Simulation summary

Formula  Symmetry  Case  Method  Voronoi atomic spin population ρ [electrons]
diamond cubic Si  Fd-3m  Pt on Si's site, charge +1, spin 1/2, about C3v symmetry, nucleus: Si with 4 Si at 2.36 Å, 9.81 Å from the atom with the most spin, mean of 3 alike  r²SCAN on HSE06 geometries  0.009